Crystal & Symmetry & Method & Worst-axis ρ_0λ [×10⁻¹⁶ Ω m²] \\
\hline
Zr₁₂AgAl₃ & #123 & r2SCAN meta-GGA & 18.0 \\
Ti₆In₂Si & #189 & r2SCAN meta-GGA & 50.6 \\